DFT results

VAu2/6H-SiC (0001) contact
functional: r2SCAN with HSE06 band edges
remark: this method failed its lab check
n-type Schottky barrier: 1.39 eV
p-type Schottky barrier: 1.52 eV

orthorhombic Ni2Si (001)/cubic In2O3 (110)
functional: r2SCAN+rVV10 with HSE06 band edges
remark: this method failed a lab check: a barrier's change between two metals on one substrate
n-type Schottky barrier: -0.66 eV
p-type Schottky barrier: 3.26 eV

tetragonal Zr9S2 (110)/cubic KTaO3 (110)
functional: r2SCAN+rVV10 with HSE06 band edges
remark: this method failed a lab check: a barrier's change between two metals on one substrate
n-type Schottky barrier: -0.24 eV
p-type Schottky barrier: 3.67 eV

Al_Si at the C54-TiSi2(111)/Si(001) interface, 1.12 × 10¹⁴ atoms per square centimeter
functional: DFT-HSE06
remark: an idealized interface; the same calculation in r2SCAN failed its lab check
electron Schottky barrier height: 0.52 eV
valence-band Schottky barrier: 0.63 eV